{"compound": "3R-MoS2", "space_group": "R3m", "system": "In on Mo's site", "method": "r²SCAN+rVV10", "remark": "this charge state isn't settled", "nearest-neighbour In–S distance, charge state 0 [angstrom]": 2.56, "In dopant offset from the lattice site at q = 0 [angstrom]": 0.02, "nearest-neighbour In–S distance, charge state -1 [angstrom]": 2.54, "In dopant offset from the lattice site at q = -1 [angstrom]": 0.03}